Relaxed structures from a DFT study of MoCl5 adsorbed on Si-terminated tetragonal MoSi2(112) precovered with 3.2 N(CH3)2 per nm²

They can include metastable forms and reference structures, such as a clean host or a free molecule. Learned potentials proposed many of the starting structures, and made any amorphous part.

A slab (C8Cl5H24Mo25N4Si60, net moment 1.9 μB), relaxed in rev-vdW-DF2 with the first 48 atoms held:
126
Lattice="12.8556 0 0 -3.222 9.6417 0 0 0 30" pbc="T T F"
Si 3.178 3.18 6
Si 9.606 3.18 6
Si -0.039 6.394 6
Si 6.389 6.394 6
Si 3.172 9.608 6
Si 9.6 9.608 6
Si 5.609 2.397 6.673
Si 12.036 2.397 6.673
Si 2.392 5.611 6.673
Si 8.82 5.611 6.673
Si -0.825 8.825 6.673
Si 5.603 8.825 6.673
Mo 1.581 1.583 7.321
Mo 8.009 1.583 7.321
Mo 4.793 4.797 7.321
Mo 11.22 4.797 7.321
Mo 1.576 8.011 7.321
Mo 8.004 8.011 7.321
Si 3.982 0.769 7.968
Si 10.41 0.769 7.968
Si 0.765 3.983 7.968
Si 7.193 3.983 7.968
Si 3.977 7.197 7.968
Si 10.404 7.197 7.968
Si 3.196 3.199 8.641
Si 9.624 3.199 8.641
Si -0.02 6.413 8.641
Si 6.407 6.413 8.641
Si 3.191 9.627 8.641
Si 9.619 9.627 8.641
Mo 5.597 2.385 9.289
Mo 12.024 2.385 9.289
Mo 2.38 5.599 9.289
Mo 8.808 5.599 9.289
Mo -0.836 8.813 9.289
Mo 5.591 8.813 9.289
Si 1.57 1.571 9.937
Si 7.997 1.571 9.937
Si 4.781 4.785 9.937
Si 11.209 4.785 9.937
Si 1.564 7.999 9.937
Si 7.992 7.999 9.937
Si 4 0.787 10.609
Si 10.428 0.787 10.609
Si 0.784 4.001 10.609
Si 7.212 4.001 10.609
Si 3.995 7.215 10.609
Si 10.423 7.215 10.609
Mo 3.2 3.198 11.24
Mo 9.62 3.199 11.231
Mo 6.402 6.412 11.242
Mo -0.026 6.404 11.256
Mo 3.19 9.624 11.272
Mo 9.618 9.625 11.261
Si 5.612 2.389 11.879
Si 12.028 2.425 11.882
Si 2.386 5.613 11.876
Si 8.838 5.608 11.873
Si -0.83 8.821 11.887
Si 5.605 8.823 11.878
Si 8.056 1.633 12.6
Si 1.575 7.993 12.649
Si 1.566 1.558 12.741
Si 4.785 4.765 12.733
Si 7.995 8.021 12.761
Si 11.177 4.748 12.897
Mo 4.017 0.78 13.136
Mo 10.433 0.811 13.12
Mo 0.805 4.009 13.147
Mo 7.228 4.023 13.127
Mo 3.999 7.222 13.134
Mo 10.418 7.215 13.145
Si 3.156 3.069 13.804
Si -0.033 6.353 13.825
Si 6.305 6.367 13.795
Si 9.598 9.576 13.846
Si 9.544 3.122 13.945
Si 2.937 9.353 14.172
Si 5.888 2.212 14.429
Si 5.447 9.091 14.419
Si -0.696 2.374 14.515
Si 2.638 5.502 14.512
Si 8.757 5.763 14.496
Si -0.62 8.723 14.521
N 2.904 5.19 16.2
N 8.449 6.023 16.184
Mo 7.348 0.848 16.341
H 2.487 1.193 16.295
N -0.752 2.436 16.255
H 1.572 3.559 16.344
H -0.573 4.532 16.291
H 6.737 4.804 16.282
N -0.672 8.727 16.264
Cl 8.933 2.615 16.369
H 4.47 6.585 16.356
H 9.947 7.485 16.365
Cl 2.448 8.719 16.366
H 11.986 0.354 16.566
Cl 5.468 2.46 16.629
H -0.669 6.645 16.589
Cl 5.919 8.77 16.605
C -0.905 3.711 16.944
C 7.381 5.398 16.943
C 2.593 0.348 16.99
C 2.244 4.156 16.975
C 3.902 5.893 16.987
C 9.237 6.931 16.992
C 11.9 1.293 17.131
C -0.492 7.581 17.136
H 10.9 3.893 17.232
H 2.996 3.484 17.428
H 4.597 5.162 17.437
H 6.774 6.178 17.436
H 3.545 0.463 17.538
H 8.575 7.657 17.5
H 10.907 1.319 17.611
H 0.531 7.553 17.556
H 1.767 0.387 17.723
H 7.778 4.723 17.721
H 1.66 4.604 17.799
H 9.791 6.382 17.776
H 3.438 6.473 17.806
H -0.189 1.292 17.928
H -0.301 3.725 17.866
H -1.195 7.629 17.985
Cl 7.326 0.796 18.707

A slab (C8Cl5H24Mo25N4Si60, net moment 2 μB), relaxed in rev-vdW-DF2 with the first 48 atoms held:
126
Lattice="12.8556 0 0 -3.222 9.6417 0 0 0 30" pbc="T T F"
Si 3.178 3.18 6
Si 9.606 3.18 6
Si -0.039 6.394 6
Si 6.389 6.394 6
Si 3.172 9.608 6
Si 9.6 9.608 6
Si 5.609 2.397 6.673
Si 12.036 2.397 6.673
Si 2.392 5.611 6.673
Si 8.82 5.611 6.673
Si -0.825 8.825 6.673
Si 5.603 8.825 6.673
Mo 1.581 1.583 7.321
Mo 8.009 1.583 7.321
Mo 4.793 4.797 7.321
Mo 11.22 4.797 7.321
Mo 1.576 8.011 7.321
Mo 8.004 8.011 7.321
Si 3.982 0.769 7.968
Si 10.41 0.769 7.968
Si 0.765 3.983 7.968
Si 7.193 3.983 7.968
Si 3.977 7.197 7.968
Si 10.404 7.197 7.968
Si 3.196 3.199 8.641
Si 9.624 3.199 8.641
Si -0.02 6.413 8.641
Si 6.407 6.413 8.641
Si 3.191 9.627 8.641
Si 9.619 9.627 8.641
Mo 5.597 2.385 9.289
Mo 12.024 2.385 9.289
Mo 2.38 5.599 9.289
Mo 8.808 5.599 9.289
Mo -0.836 8.813 9.289
Mo 5.591 8.813 9.289
Si 1.57 1.571 9.937
Si 7.997 1.571 9.937
Si 4.781 4.785 9.937
Si 11.209 4.785 9.937
Si 1.564 7.999 9.937
Si 7.992 7.999 9.937
Si 4 0.787 10.609
Si 10.428 0.787 10.609
Si 0.784 4.001 10.609
Si 7.212 4.001 10.609
Si 3.995 7.215 10.609
Si 10.423 7.215 10.609
Mo 6.396 6.41 11.228
Mo 3.18 9.613 11.218
Mo 3.207 3.197 11.282
Mo 9.62 3.181 11.259
Mo -0.023 6.418 11.252
Mo 9.595 9.627 11.267
Si -0.802 8.818 11.828
Si 5.624 2.354 11.901
Si 12.02 2.395 11.884
Si 2.38 5.609 11.875
Si 8.803 5.649 11.867
Si 5.637 8.782 11.883
Si 1.578 1.594 12.637
Si 4.83 4.847 12.601
Si 1.621 8.032 12.637
Si 7.946 1.645 12.685
Si 11.215 4.804 12.781
Si 7.964 7.99 12.82
Mo 0.791 4.003 13.125
Mo 7.222 4.042 13.134
Mo 3.996 7.212 13.149
Mo 10.425 7.235 13.138
Mo 4.022 0.803 13.181
Mo 10.444 0.82 13.241
Si 12.81 0.012 13.828
Si 9.606 3.222 13.801
Si -0.027 6.363 13.821
Si 6.307 6.351 13.905
Si 4.955 9.359 14.133
Si 2.935 2.968 14.173
Si -0.894 8.95 14.244
Si 2.601 5.448 14.432
Si -0.711 2.476 14.538
Si 5.406 2.739 14.455
Si 8.883 5.67 14.5
Si 2.573 9.245 14.591
N 9.459 0.206 15.331
H 7.252 7.991 15.538
H 8.289 1.938 15.721
C 6.987 8.867 16.138
C 9.054 1.325 16.216
H -1.083 4.67 16.155
N 9.014 5.706 16.231
N -0.744 2.583 16.281
H 10.122 7.497 16.268
N 2.393 8.899 16.287
Cl 2.408 2.296 16.353
Mo 4.029 4.13 16.376
H 0.387 9.541 16.443
H 9.925 1.952 16.451
H 7.868 3.969 16.529
Cl 5.607 5.891 16.474
H 7.909 9.325 16.504
Cl 2.123 5.694 16.604
H 4.385 8.271 16.586
Cl 5.781 2.405 16.658
H -0.064 0.646 16.792
C -0.838 3.9 16.901
C 9.698 6.758 16.963
H 6.392 8.539 17.006
C 8.46 4.685 17.108
C 1.169 9.076 17.053
H 8.626 0.928 17.15
C 3.504 8.568 17.166
C -0.44 1.563 17.269
H 0.111 4.169 17.395
H 0.803 8.098 17.422
H 9.265 4.141 17.635
H 10.524 6.346 17.575
H 11.225 3.898 17.67
H 9.001 7.273 17.652
H 3.251 7.717 17.819
H 3.748 9.428 17.817
H 4.569 0.087 17.927
H 11.531 1.314 17.888
H 7.796 5.131 17.867
H 0.346 1.923 17.954
Cl 3.92 4.044 18.741

A slab (C8Cl5H24Mo25N4Si60, net moment 1.1 μB), relaxed in rev-vdW-DF2 with the first 48 atoms held:
126
Lattice="12.8556 0 0 -3.222 9.6417 0 0 0 30" pbc="T T F"
Si 3.178 3.18 6
Si 9.606 3.18 6
Si -0.039 6.394 6
Si 6.389 6.394 6
Si 3.172 9.608 6
Si 9.6 9.608 6
Si 5.609 2.397 6.673
Si 12.036 2.397 6.673
Si 2.392 5.611 6.673
Si 8.82 5.611 6.673
Si -0.825 8.825 6.673
Si 5.603 8.825 6.673
Mo 1.581 1.583 7.321
Mo 8.009 1.583 7.321
Mo 4.793 4.797 7.321
Mo 11.22 4.797 7.321
Mo 1.576 8.011 7.321
Mo 8.004 8.011 7.321
Si 3.982 0.769 7.968
Si 10.41 0.769 7.968
Si 0.765 3.983 7.968
Si 7.193 3.983 7.968
Si 3.977 7.197 7.968
Si 10.404 7.197 7.968
Si 3.196 3.199 8.641
Si 9.624 3.199 8.641
Si -0.02 6.413 8.641
Si 6.407 6.413 8.641
Si 3.191 9.627 8.641
Si 9.619 9.627 8.641
Mo 5.597 2.385 9.289
Mo 12.024 2.385 9.289
Mo 2.38 5.599 9.289
Mo 8.808 5.599 9.289
Mo -0.836 8.813 9.289
Mo 5.591 8.813 9.289
Si 1.57 1.571 9.937
Si 7.997 1.571 9.937
Si 4.781 4.785 9.937
Si 11.209 4.785 9.937
Si 1.564 7.999 9.937
Si 7.992 7.999 9.937
Si 4 0.787 10.609
Si 10.428 0.787 10.609
Si 0.784 4.001 10.609
Si 7.212 4.001 10.609
Si 3.995 7.215 10.609
Si 10.423 7.215 10.609
Mo 6.405 6.396 11.229
Mo 3.199 3.222 11.299
Mo 9.616 3.192 11.251
Mo -0.023 6.413 11.262
Mo 3.191 9.622 11.27
Mo 9.62 9.62 11.256
Si 5.599 2.406 11.85
Si 12.04 2.408 11.882
Si 2.391 5.609 11.897
Si 8.834 5.6 11.878
Si -0.843 8.826 11.893
Si 5.617 8.826 11.871
Si 4.809 4.824 12.635
Si 1.556 1.563 12.707
Si 8.045 1.572 12.669
Si 1.549 8.012 12.684
Si 8.017 7.99 12.74
Si 11.199 4.757 12.826
Mo 4.002 0.826 13.129
Mo 10.46 0.778 13.112
Mo 0.792 4.01 13.143
Mo 4.022 7.23 13.14
Mo 7.213 3.993 13.155
Mo 10.417 7.201 13.163
Si 6.384 6.349 13.776
Si -0.047 6.373 13.829
Si 9.574 3.083 13.879
Si 3.098 9.558 13.859
Si 9.621 9.563 13.851
Si 3.047 3.103 13.97
Si 5.744 2.276 14.361
Si 5.824 8.734 14.406
Si -0.682 2.314 14.507
Si 8.857 5.63 14.528
Si 2.479 5.796 14.535
Si -0.561 8.736 14.567
N 3.186 4.378 15.609
H 5.191 5.081 15.637
H 1.326 3.468 16.142
N 12.066 2.324 16.248
N 8.63 5.634 16.242
Mo 4.054 9.231 16.158
H 2.715 1.198 16.309
H 7.356 3.956 16.296
H -1.001 4.422 16.261
C 4.437 4.699 16.332
N -0.616 8.747 16.303
Cl 8.725 1.454 16.445
Cl 2.414 7.214 16.393
Cl 5.632 1.471 16.516
H 9.783 7.364 16.498
H 12.239 0.242 16.555
C 2.215 3.885 16.63
Cl 6.056 7.862 16.627
H -0.732 6.673 16.691
H 4.818 3.798 16.831
C -1.132 3.561 16.935
C 2.636 0.368 17.022
C 7.795 4.698 16.975
C 11.982 1.156 17.111
H 4.234 5.465 17.094
C 9.226 6.635 17.102
H 2.697 3.107 17.238
C -0.622 7.626 17.226
H 10.669 3.545 17.272
H 1.929 4.718 17.291
H 10.97 1.03 17.529
H 6.986 5.238 17.502
H 1.714 0.492 17.615
H 3.496 0.409 17.712
H 8.387 4.152 17.732
H 8.447 7.174 17.672
H -0.493 3.71 17.826
H 9.909 6.163 17.831
H 0.319 7.6 17.8
H -1.447 7.729 17.949
H -0.164 1.262 17.954
Cl 3.786 9.097 18.536

A slab (C8Cl5H24Mo25N4Si60, net moment 1.5 μB), relaxed in rev-vdW-DF2 with the first 48 atoms held:
126
Lattice="12.8556 0 0 -3.222 9.6417 0 0 0 30" pbc="T T F"
Si 3.178 3.18 6
Si 9.606 3.18 6
Si -0.039 6.394 6
Si 6.389 6.394 6
Si 3.172 9.608 6
Si 9.6 9.608 6
Si 5.609 2.397 6.673
Si 12.036 2.397 6.673
Si 2.392 5.611 6.673
Si 8.82 5.611 6.673
Si -0.825 8.825 6.673
Si 5.603 8.825 6.673
Mo 1.581 1.583 7.321
Mo 8.009 1.583 7.321
Mo 4.793 4.797 7.321
Mo 11.22 4.797 7.321
Mo 1.576 8.011 7.321
Mo 8.004 8.011 7.321
Si 3.982 0.769 7.968
Si 10.41 0.769 7.968
Si 0.765 3.983 7.968
Si 7.193 3.983 7.968
Si 3.977 7.197 7.968
Si 10.404 7.197 7.968
Si 3.196 3.199 8.641
Si 9.624 3.199 8.641
Si -0.02 6.413 8.641
Si 6.407 6.413 8.641
Si 3.191 9.627 8.641
Si 9.619 9.627 8.641
Mo 5.597 2.385 9.289
Mo 12.024 2.385 9.289
Mo 2.38 5.599 9.289
Mo 8.808 5.599 9.289
Mo -0.836 8.813 9.289
Mo 5.591 8.813 9.289
Si 1.57 1.571 9.937
Si 7.997 1.571 9.937
Si 4.781 4.785 9.937
Si 11.209 4.785 9.937
Si 1.564 7.999 9.937
Si 7.992 7.999 9.937
Si 4 0.787 10.609
Si 10.428 0.787 10.609
Si 0.784 4.001 10.609
Si 7.212 4.001 10.609
Si 3.995 7.215 10.609
Si 10.423 7.215 10.609
Mo 3.196 3.193 11.242
Mo 9.621 3.195 11.258
Mo -0.018 6.41 11.251
Mo 6.407 6.407 11.253
Mo 3.189 9.625 11.251
Mo 9.612 9.626 11.252
Si 5.616 2.405 11.846
Si 5.606 8.841 11.846
Si 12.042 2.404 11.871
Si 2.393 5.618 11.866
Si 8.82 5.621 11.881
Si -0.818 8.827 11.866
Si 8.014 1.58 12.73
Si 4.779 4.797 12.732
Si 1.586 1.562 12.761
Si 11.233 4.781 12.764
Si 1.576 7.999 12.775
Si 8.017 7.989 12.755
Mo 4.015 0.798 13.146
Mo 0.805 4.001 13.135
Mo -2.413 7.223 13.141
Mo 4.008 7.226 13.137
Mo 10.448 0.809 13.163
Mo 7.223 4.015 13.152
Si 3.18 3.162 13.816
Si 9.628 3.155 13.842
Si -0.019 6.341 13.839
Si 3.192 9.583 13.845
Si 9.626 9.564 13.834
Si 6.397 6.333 13.856
Si 5.681 2.399 14.301
Si 5.776 8.743 14.291
Si -0.58 2.322 14.503
Si 2.572 5.538 14.494
Si 9.082 5.518 14.514
Si -0.647 8.755 14.497
N -0.718 2.342 16.223
N 2.712 5.515 16.224
N 8.817 5.579 16.23
N -0.588 8.746 16.223
H 3.399 1.065 16.327
H 2.999 7.603 16.337
H 9.132 7.665 16.316
H 11.445 0.36 16.428
H -0.004 4.325 16.359
H 2.34 3.45 16.492
H 8.421 3.521 16.514
H -1.384 6.799 16.46
C 8.615 6.872 16.876
H 7.534 7.128 16.919
C 3.149 0.228 16.994
C 11.489 1.296 17.002
C -0.557 3.59 16.963
C 2.794 4.299 17.026
C 8.174 4.495 16.962
H 7.069 4.601 16.957
C 3.131 6.705 16.957
C -0.888 7.584 17.049
H 11.315 4.027 17.223
H 10.454 1.58 17.276
H 3.848 4.045 17.255
H 4.196 6.645 17.258
H 0.038 7.164 17.481
H 0.837 9.583 17.553
H 2.396 0.572 17.728
H 12.046 1.12 17.938
H -0.004 3.407 17.899
H 2.527 6.817 17.874
H 9.001 6.849 17.909
H -1.548 7.858 17.89
H 2.26 4.429 17.981
H 8.519 4.496 18.008
Cl 0.397 5.658 19.829
Cl 10.068 3.11 19.941
Cl 10.179 6.273 20.549
Cl 0.25 2.629 20.892
Mo -1.223 4.455 20.893
Cl -1.286 4.619 23.11

A slab (C8H24Mo24N4Si60), relaxed in rev-vdW-DF2 with the first 48 atoms held:
120
Lattice="12.8556 0 0 -3.222 9.6417 0 0 0 30" pbc="T T F"
Si 3.178 3.18 6
Si 9.606 3.18 6
Si -0.039 6.394 6
Si 6.389 6.394 6
Si 3.172 9.608 6
Si 9.6 9.608 6
Si 5.609 2.397 6.673
Si 12.036 2.397 6.673
Si 2.392 5.611 6.673
Si 8.82 5.611 6.673
Si -0.825 8.825 6.673
Si 5.603 8.825 6.673
Mo 1.581 1.583 7.321
Mo 8.009 1.583 7.321
Mo 4.793 4.797 7.321
Mo 11.22 4.797 7.321
Mo 1.576 8.011 7.321
Mo 8.004 8.011 7.321
Si 3.982 0.769 7.968
Si 10.41 0.769 7.968
Si 0.765 3.983 7.968
Si 7.193 3.983 7.968
Si 3.977 7.197 7.968
Si 10.404 7.197 7.968
Si 3.196 3.199 8.641
Si 9.624 3.199 8.641
Si -0.02 6.413 8.641
Si 6.407 6.413 8.641
Si 3.191 9.627 8.641
Si 9.619 9.627 8.641
Mo 5.597 2.385 9.289
Mo 12.024 2.385 9.289
Mo 2.38 5.599 9.289
Mo 8.808 5.599 9.289
Mo -0.836 8.813 9.289
Mo 5.591 8.813 9.289
Si 1.57 1.571 9.937
Si 7.997 1.571 9.937
Si 4.781 4.785 9.937
Si 11.209 4.785 9.937
Si 1.564 7.999 9.937
Si 7.992 7.999 9.937
Si 4 0.787 10.609
Si 10.428 0.787 10.609
Si 0.784 4.001 10.609
Si 7.212 4.001 10.609
Si 3.995 7.215 10.609
Si 10.423 7.215 10.609
Mo 3.196 3.193 11.243
Mo -0.019 6.41 11.25
Mo 9.621 3.196 11.259
Mo 6.407 6.407 11.253
Mo 3.189 9.624 11.251
Mo 9.612 9.626 11.256
Si 5.616 2.403 11.847
Si 5.607 8.84 11.845
Si 12.041 2.404 11.871
Si 2.394 5.617 11.861
Si 8.819 5.623 11.876
Si -0.819 8.829 11.864
Si 8.013 1.579 12.73
Si 4.779 4.795 12.735
Si 1.587 1.563 12.759
Si 11.232 4.782 12.757
Si 1.577 7.997 12.771
Si 8.018 7.991 12.754
Mo 4.017 0.796 13.148
Mo 0.806 4.003 13.138
Mo -2.413 7.223 13.143
Mo 4.008 7.225 13.139
Mo 10.447 0.808 13.163
Mo 7.224 4.016 13.153
Si 3.182 3.16 13.817
Si 9.631 3.154 13.842
Si -0.016 6.339 13.831
Si 3.193 9.583 13.845
Si 9.634 9.57 13.839
Si 6.4 6.337 13.852
Si 5.683 2.399 14.301
Si 5.775 8.747 14.291
Si -0.573 2.317 14.5
Si 2.561 5.547 14.483
Si 9.079 5.513 14.496
Si -0.619 8.729 14.49
N -0.732 2.358 16.236
N 2.684 5.527 16.224
N 8.832 5.582 16.229
N -0.539 8.712 16.228
H 3.432 1.033 16.316
H -0.191 4.391 16.34
H 3.204 7.566 16.317
H 9.167 7.661 16.291
H 11.486 0.36 16.442
H 2.135 3.505 16.483
H 8.361 3.541 16.491
H -1.32 6.765 16.458
C -0.732 3.638 16.932
C 8.63 6.882 16.851
H 7.553 7.157 16.874
C 3.185 0.2 16.989
C 11.465 1.309 16.995
C 2.632 4.319 17.03
C 8.154 4.518 16.951
H 7.051 4.659 16.956
C 3.212 6.669 16.952
H 11.092 4.01 17.096
C -0.838 7.555 17.053
H 10.402 1.554 17.2
H 3.65 3.98 17.311
H 4.255 6.496 17.288
H 0.085 7.139 17.503
H 0.878 9.571 17.554
H 2.428 0.55 17.718
H -0.241 3.542 17.917
H 2.598 6.87 17.851
H 8.999 6.875 17.892
H -1.522 7.829 17.878
H 11.975 1.163 17.965
H 2.068 4.5 17.964
H 8.502 4.493 18
